cubic ruthenium monoaluminide (RuAl) (#221), vacancy-mediated migration of Mg, replacing ruthenium, with a ruthenium-site vacancy as its partner by optB86b-vdW on r2SCAN geometries (remark: not checked against measurements) -> vacancy–solute binding energy, positive for attraction 0.21 eV
the aqueous cleavage of the Ge-O bond of Ge(GeH3)3-OH (a cluster model of germanium) by HCl, 3 further explicit waters, etchant at 1 mol/L, its parts already together, direct path with no adduct by ωB97M-V/C-PCM//B3LYP-D4 (remark: this method missed its lab check) -> ΔG‡(25 °C, largest rise from reactants or any earlier minimum, incl. off-path) 47.3 kJ/mol, decadic logarithm of the Eyring–Polanyi rate per bond in s⁻¹ at 25 °C with the pre-formed etchant complex at 1 mol dm⁻³ 4.5
amorphous HfO2 with 6.7 OH/nm², tetrakis(dimethylamido)hafnium adsorbed on a full inhibitor layer of chlorotrimethylsilane (bound by SiMe3Cl + H* → SiC3H9* + HCl; 2.5 per nm²), simulation cell cross-section 1.19 nm² by optB88-vdW//r2SCAN+rVV10 (remark: not checked against measurements; one patch of a glass that a learned potential made) -> adsorption energy of the intact molecule, negative when bound -1.19 eV
Pd grain boundary diffusion along the Σ9 (221)[1-10] symmetric tilt boundary in fcc Au by RPBE (remark: the same calculation in r2SCAN missed its lab check; may depend on the cell's width) -> activation energy difference relative to bulk diffusion, along the easiest direction -0.21 eV, activation enthalpy of s·δ·Dgb relative to volume diffusion, lowest-energy direction -0.18 eV
gas-phase reaction Sn(OtBu)2 → Sn(OH)(OtBu) + Me2C=CH2 by ωB97M-V//PBE0-D3(BJ) (remark: not checked against measurements) -> single-step enthalpy barrier at 298 K 241.9 kJ/mol, GTS − G_reactants at 298 K and 1 bar, single step 240 kJ/mol, GTS − G_reactants at 500 K and 1 bar, single step 239 kJ/mol, GTS − G_reactants at 700 K and 1 bar, single step 238 kJ/mol
free-standing (110) slab of tetragonal (P42/nmc) ZrO2 with 6 cation layers, indexed with a = 3.6 Å, b = 3.6 Å, c = 5.2 Å, coverage of 2 HCl per 26 Å² on each surface by HSE06 on r2SCAN+rVV10 geometries (remark: this method missed its lab check; it may have no barrier to the lower form; sensitive to the arrangement of H; only metastable; the k-mesh can miss a band edge) -> ionisation potential from the bulk valence band maximum averaged over the two faces 9.73 eV
an isolated pair of neutral Ga and Ba atoms, lowest electronic state found, the interaction energy over the bare nuclei's repulsion by scalar-relativistic r2SCAN (remark: not checked against measurements) -> φ(r = 2.2 Å) 0.000113, φ(r = 2.4 Å) -2.03e-05, φ(r = 2.6 Å) -0.000104
tetragonal dimolybdenum nitride (Mo2N) (#141), Cu-on-N substitution (CuN), chemical-potential range limited by precipitation of the pure elements or by vacancies forming spontaneously, without other compounds as competing phases by PBEsol on r2SCAN geometries (remark: not checked against measurements; the host's order may not be its lowest; the perfect host can distort, which makes this less sure) -> solution energy of Cu under Mo-rich conditions, relative to bulk Cu 4.17 eV, solution energy of Cu under N-rich conditions, relative to bulk Cu 4.76 eV